Computed values

FeRhO3 (P63/mmc) by r2SCAN+U → mass per unit volume 6.36 g/cc, decomposition energy ΔEd (compound minus competing phases) 46 meV atom⁻¹
Pt3GeSe5 (R-3m, #166) by r2SCAN+rVV10 → magnetic moment 0.0 μB per atom
Mn2Fe2Co (R3m, #160), (20-25) surface by r2SCAN → surface energy σ 2.0 J/m2
Ge2SiP4 (P2/m, #10) by r2SCAN+rVV10 → magnetic moment 0.0 μB per atom